Computed values

AgF₂Li (R-3m, rhombohedral) was studied in r²SCAN, where its volume equals 11.8 Å³ per atom.
Mn₂NZn (Cmcm, orthorhombic) was studied in PBEsol+DMFT at 600 K with a fixed double counting, where its magnetic ions' share of the states at the poorer edge of the gap by DMFT, taken as 0 if there is no gap or a wide band sets it equals 0.00 %.
Within HSE, LiMnNiO₄ (Imma, orthorhombic) is found to have an energy of formation of -1.64 eV per atom.
Within revTPSS, gamma′-trinickel aluminide is found to have a net moment of 0.20 μB per atom. In the lab, Ni3Al (Pm-3m) shows a saturation moment per atom of 0.0563 μB (magnetization measurement).